Task: estimate the GW (G0W0@r²SCAN) result for Ba2SrIrO6 in C2/m.
Answer: theoretical smallest valence-to-conduction band separation at the same k-point 1.82 eV, quasiparticle residue at the top of the valence band 0.70 and Z_CBM 0.72

Task: estimate the DFT-HSE06 result for Ac4CuLiO8 in #65.
Answer: theoretical smallest valence-to-conduction band separation at the same k-point 1.96 eV, theoretical Eg^SOC 1.57 eV and theoretical direct band gap with SOC 1.86 eV

Q: What does DFT-HSE06 give for NiAlCrO4 in P4122?
A: The theoretical smallest valence-to-conduction band separation at the same k-point is 5.02 eV.

Task: estimate the DFT-r2SCAN result for B6BrNa3O10 in #62.
Answer: theoretical smallest valence-to-conduction band separation at the same k-point 5.43 eV

Task: estimate the DFT-HSE06 result for C12H11IN2O in P-1.
Answer: theoretical smallest valence-to-conduction band separation at the same k-point 4.04 eV, theoretical Eg^SOC 3.94 eV and theoretical direct band gap with SOC 4.04 eV

Q: What does DFT-HSE06 give for C8H2N10O9 in Fdd2?
A: The theoretical smallest valence-to-conduction band separation at the same k-point is 3.87 eV and the theoretical Eg^SOC is 3.84 eV.

Task: estimate the DFT-HSE06 result for Eu2O6PuTb in #12 (remark: 4f levels left out).
Answer: theoretical smallest valence-to-conduction band separation at the same k-point 0.16 eV

Q: What does DFT-HSE06 give for S6SbSc2Tl3 in #12?
A: The theoretical smallest valence-to-conduction band separation at the same k-point is 1.57 eV, the theoretical Eg^SOC is 1.03 eV and the theoretical direct band gap with SOC is 1.44 eV.

Q: What does GW (G0W0@r²SCAN) give for Ba3WO6 (tribarium tungstate) in #12?
A: The theoretical smallest valence-to-conduction band separation at the same k-point is 4.78 eV, the quasiparticle residue at the top of the valence band is 0.75, the Z_CBM is 0.81, the theoretical Eg^SOC is 4.37 eV and the theoretical direct band gap with SOC is 4.76 eV.

Task: estimate the DFT-HSE06 result for EuHfO7Si2 in #5.
Answer: theoretical smallest valence-to-conduction band separation at the same k-point 2.72 eV and theoretical Eg^SOC 2.46 eV

Task: estimate the r²SCAN+U+rVV10 result for Cl6Rb3Ti in #2.
Answer: theoretical smallest valence-to-conduction band separation at the same k-point 1.84 eV

Q: What does DFT-HSE06 give for MnRb3S8Sc3 in #166?
A: The theoretical smallest valence-to-conduction band separation at the same k-point is 1.18 eV.